Calculations on Bi3In5O12 (bismuth indium oxide) (space group Ia-3d) with r2SCAN shifted to the HSE06 gap with spin–orbit coupling yield a refractive index in the long-wavelength limit of 2.29, an ε_∞ of 5.25, a refractive index at a wavelength of 589 nm of 2.41, a V_d of 13, an E_onset (direct absorption, α = 1/μm) of 3.42 eV and a calculated optical absorption onset relative to E_g of 0.12 eV. Calculations on Sr2Ge2Bi (space group P4/mbm) with r2SCAN+rVV10 yield a maximum ρλ over the transport axes of 40.2 ×10⁻¹⁶ Ω m². Calculations on Fe3P4O14 (space group P21/c) with r2SCAN+U yield a net magnetic moment μ of 0.0 μ_B/atom. With DFT-r2SCAN, we obtain for SrNiGaGe2 (space group I-4m2) a gallium electric field gradient (EFG) asymmetry parameter of 0.00, a Ga quadrupolar coupling constant C_Q (absolute value) of 14.5 MHz, a highest NQR transition frequency for Ga of 7.26 MHz, an electric field gradient V_zz at Ge of -8.27 ×10²¹ V/m², a germanium electric field gradient (EFG) asymmetry parameter of 0.78 and a Ge quadrupolar coupling constant C_Q (absolute value) of 39.2 MHz. Calculations on Y3AlTiS7 (yttrium aluminum titanium sulfide) (space group P63) with DFT-r2SCAN yield a mean Bader effective charge Q_B of Y of 2.03 e, a mean Bader effective charge Q_B of Al of 2.36 e, a mean Bader effective charge Q_B of Ti of 1.45 e and a mean Bader effective charge Q_B of S of -1.41 e. Calculations on LiAc2TcO6 (lithium actinium technetium oxide) (space group P21/c) with DFT-r2SCAN yield a m_e* (DOS) of 4.9 m₀, a conduction-band effective DOS at 300 K of 2.7e+20 cm⁻³, a separation between the lowest conduction band and the next one of the same spin of 0.03 eV, a hole eff. mass of 7.6 m₀, a hole DOS mass m_dh of 7.1 m₀ and an effective density of states in the valence band at 300 K of 4.8e+20 cm⁻³. Calculations on intermetallic Zr3Fe8Ga (space group P3m1) with DFT-r2SCAN yield a DOS at the Fermi level of 0.58 per eV per atom. With DFT-r2SCAN, we obtain for intermetallic Ba3La (space group P-6m2) a volume per atom of 57 Å³ per atom.